Calculated properties

K3Au3As2 in R-3m by r2SCAN+rVV10 shifted to the HSE06 gap => calculated onset above band gap 0.01 eV, onset of direct absorption at 10 per μm 1.97 eV, direct absorption at 589 nm 15 per μm, efficiency of an ideal solar cell 0.5 μm thick by direct absorption 32.6 %
Rb3Au2TlBi2 in Pm, monoclinic by r2SCAN+rVV10 shifted to the HSE06 gap => calculated onset above band gap 0.99 eV, onset of direct absorption at 10 per μm 1.37 eV, direct absorption at 589 nm 35 per μm, efficiency of an ideal solar cell 0.5 μm thick by direct absorption 0.6 %
Tl2ZnSiTe4 in I-42m by r2SCAN+rVV10 shifted to the HSE06 gap => calculated onset above band gap 0.62 eV, onset of direct absorption at 10 per μm 1.94 eV, direct absorption at 589 nm 17 per μm, efficiency of an ideal solar cell 0.5 μm thick by direct absorption 17.0 %
LiI2Br in P1 by r2SCAN+rVV10 shifted to the HSE06 gap => calculated onset above band gap 0.51 eV, onset of direct absorption at 10 per μm 2.59 eV, direct absorption at 589 nm 0.068 per μm, efficiency of an ideal solar cell 0.5 μm thick by direct absorption 12.5 %
Cs2FeCuH6 in P-3m1, trigonal by r2SCAN shifted to the HSE06 gap => calculated onset above band gap 0.22 eV, onset of direct absorption at 10 per μm 2.86 eV, direct absorption at 589 nm 0.00 per μm, efficiency of an ideal solar cell 0.5 μm thick by direct absorption 8.3 %
Rb12O5F2 in C2/m, monoclinic by r2SCAN+rVV10 shifted to the HSE06 gap => calculated onset above band gap 0.53 eV, onset of direct absorption at 10 per μm 3.41 eV, direct absorption at 589 nm 0.00 per μm, efficiency of an ideal solar cell 0.5 μm thick by direct absorption 8.8 %
LaCuTeSe in P21/c, monoclinic by r2SCAN+rVV10 shifted to the HSE06 gap => calculated onset above band gap 0.06 eV, onset of direct absorption at 10 per μm 2.20 eV, direct absorption at 589 nm 7.6 per μm, efficiency of an ideal solar cell 0.5 μm thick by direct absorption 28.8 %
AlTiVO6 in P42nm, tetragonal by r2SCAN shifted to the HSE06 gap => calculated onset above band gap 0.36 eV, onset of direct absorption at 10 per μm 3.06 eV, direct absorption at 589 nm 0.00 per μm, efficiency of an ideal solar cell 0.5 μm thick by direct absorption 8.9 %
ZnInAsSe in R3m, rhombohedral by r2SCAN+rVV10 shifted to the HSE06 gap => calculated onset above band gap 0.07 eV, onset of direct absorption at 10 per μm 2.59 eV, direct absorption at 589 nm 4.8 per μm, efficiency of an ideal solar cell 0.5 μm thick by direct absorption 28.3 %
Ti4Fe8GeSi3 in R-3m by r2SCAN shifted to the HSE06 gap => calculated onset above band gap 0.10 eV, onset of direct absorption at 10 per μm 2.35 eV, direct absorption at 589 nm 6.0 per μm, efficiency of an ideal solar cell 0.5 μm thick by direct absorption 21.5 %
NaTaSeS in P63mc by r2SCAN shifted to the HSE06 gap => calculated onset above band gap 0.86 eV, onset of direct absorption at 10 per μm 1.89 eV, direct absorption at 589 nm 23 per μm, efficiency of an ideal solar cell 0.5 μm thick by direct absorption 11.2 %
Cs3Ho2TmTe6 in C2/m, monoclinic by r2SCAN+rVV10 shifted to the HSE06 gap (remark: 4f levels left out) => calculated onset above band gap 0.96 eV, onset of direct absorption at 10 per μm 2.95 eV, direct absorption at 589 nm 0.00 per μm, efficiency of an ideal solar cell 0.5 μm thick by direct absorption 4.0 %
HgGa2Te2S2 in C2, monoclinic by r2SCAN+rVV10 shifted to the HSE06 gap => calculated onset above band gap 0.32 eV, onset of direct absorption at 10 per μm 2.73 eV, direct absorption at 589 nm 2.6 per μm, efficiency of an ideal solar cell 0.5 μm thick by direct absorption 23.0 %
LiPuCl5 in C2/c by r2SCAN+rVV10 shifted to the HSE06 gap => calculated onset above band gap 0.07 eV, onset of direct absorption at 10 per μm 3.56 eV, direct absorption at 589 nm 0.00 per μm, efficiency of an ideal solar cell 0.5 μm thick by direct absorption 8.4 %
Na3GaAs2 in Ibam, orthorhombic by r2SCAN+rVV10 shifted to the HSE06 gap => calculated onset above band gap 0.08 eV, onset of direct absorption at 10 per μm 2.00 eV, direct absorption at 589 nm 17 per μm, efficiency of an ideal solar cell 0.5 μm thick by direct absorption 29.4 %
LiCuUS4 in Imm2, orthorhombic by r2SCAN shifted to the HSE06 gap => calculated onset above band gap 0.17 eV, onset of direct absorption at 10 per μm 1.62 eV, direct absorption at 589 nm 6.2 per μm, efficiency of an ideal solar cell 0.5 μm thick by direct absorption 27.4 %
CsNaCdSe2 in I-4m2, tetragonal by r2SCAN+rVV10 shifted to the HSE06 gap => calculated onset above band gap 0.10 eV, onset of direct absorption at 10 per μm 3.32 eV, direct absorption at 589 nm 0.00 per μm, efficiency of an ideal solar cell 0.5 μm thick by direct absorption 15.2 %
Bi4As2S3 in P-3m1 by r2SCAN shifted to the HSE06 gap + spin-orbit coupling => calculated onset above band gap 0.22 eV, onset of direct absorption at 10 per μm 0.82 eV, direct absorption at 589 nm 85 per μm, efficiency of an ideal solar cell 0.5 μm thick by direct absorption 0.5 %
TlMnScS3 in Cmcm, orthorhombic by r2SCAN shifted to the HSE06 gap => calculated onset above band gap 0.31 eV, onset of direct absorption at 10 per μm 2.89 eV, direct absorption at 589 nm 0.00 per μm, efficiency of an ideal solar cell 0.5 μm thick by direct absorption 8.4 %
Zn2PAt in I-42d, tetragonal by r2SCAN shifted to the HSE06 gap + spin-orbit coupling => calculated onset above band gap 0.10 eV, onset of direct absorption at 10 per μm 3.07 eV, direct absorption at 589 nm 2.7 per μm, efficiency of an ideal solar cell 0.5 μm thick by direct absorption 24.0 %
C11H10BF2IN2 in P-1 by r2SCAN+rVV10 shifted to the HSE06 gap => calculated onset above band gap 0.05 eV, onset of direct absorption at 10 per μm 2.46 eV, direct absorption at 589 nm 0.00 per μm, efficiency of an ideal solar cell 0.5 μm thick by direct absorption 12.3 %
Tl2InVCl6 in P-1 by r2SCAN+U+rVV10 shifted to the HSE06 gap => calculated onset above band gap 0.02 eV, onset of direct absorption at 10 per μm 2.24 eV, direct absorption at 589 nm 6.4 per μm, efficiency of an ideal solar cell 0.5 μm thick by direct absorption 17.8 %
Ti3V2Sb(PO4)6 in R3, rhombohedral by r2SCAN+U shifted to the HSE06 gap => calculated onset above band gap 0.02 eV, onset of direct absorption at 10 per μm 1.73 eV, direct absorption at 589 nm 3.9 per μm, efficiency of an ideal solar cell 0.5 μm thick by direct absorption 21.0 %
TlPbSeCl in R3m, rhombohedral by r2SCAN+rVV10 shifted to the HSE06 gap => calculated onset above band gap 0.34 eV, onset of direct absorption at 10 per μm 2.78 eV, direct absorption at 589 nm 1.5 per μm, efficiency of an ideal solar cell 0.5 μm thick by direct absorption 23.4 %